wurtzite GaN (P63mc), Ni on Ga's site by DFT (r2SCAN) -> number of unpaired electrons in the 0 charge state 3, number of unpaired electrons in the -1 charge state 2, μ_Ni in the PAW sphere at defect charge state q = 0 1.77 μB, μ_Ni in the PAW sphere at defect charge state q = -1 1.56 μB
zinc blende GeSi (F-43m), Br<sub>Ge</sub> defect by DFT (r2SCAN) -> number of unpaired electrons in the +2 charge state 1, μ_Br in the PAW sphere at defect charge state q = +2 0.05 μB
rutile (TiO<sub>2</sub>), Na<sub>i</sub> defect by DFT (r2SCAN) (remark: a lower state may be missing) -> number of unpaired electrons in the +1 charge state 0.0, number of unpaired electrons in the 0 charge state 1
4H-SiC, Hf<sub>C</sub> defect, on the 2b site with 4 Si neighbours at a mean 1.88 Å by DFT (r2SCAN) (remark: the spin is unsure) -> number of unpaired electrons in the +3 charge state 1, number of unpaired electrons in the +2 charge state 0.0, number of unpaired electrons in the +1 charge state 1, number of unpaired electrons in the 0 charge state 0.0, number of unpaired electrons in the -1 charge state 1, μ_Hf in the PAW sphere at defect charge state q = +3 0.29 μB